Computed values

| Compound | Symmetry | Method | Result |
|---|---|---|---|
| orthorhombic Mo₆V₅Zr | Immm, no. 71 | r²SCAN | wavelength of the reflectance dip 440 nm; reflectance at the local minimum of the reflection spectrum 56 % |
| triclinic Cu₂BaF₈ | P1̄, no. 2 | r²SCAN | site-resolved magnetic moment (Cu) 1.19 Bohr magnetons |
| rhombohedral AlZnSr₂ | R3m, no. 160 | r²SCAN+rVV10 | E_f -0.2 eV per atom |
| cubic Laves phase Pt₂La | - | r²SCAN | ε_2^inter(3 eV) 18; ε_2^inter(5 eV) 9.7 |
| monoclinic IrTi₄S₈ | C2/m, no. 12 | r²SCAN | ε_1 at 633 nm 4.2; Im(ε) at 633 nm 9.8 |
| monoclinic Au₂Pd₃Sc₂ | C2/m, no. 12 | r²SCAN | 400–700 nm absorption cross section per volume of a sphere in water in the small-particle limit 13 μm²/μm³; 700–1350 nm absorption cross section per volume of a sphere in water in the small-particle limit 6.4 μm²/μm³ |
| rhombohedral GaRu₃Y₂ | R3̄m, no. 166 | r²SCAN | calculated electronic band gap 0.0 eV |
| monoclinic CuSeO₄ | C2/c, no. 15 | r²SCAN | hole effective mass m_h* at 3° from the (001) normal 1.6 m_0; hole effective mass at 3 degrees from the crystallographic a direction 4.1 m_0; hole effective mass along [010] 4.5 m_0 |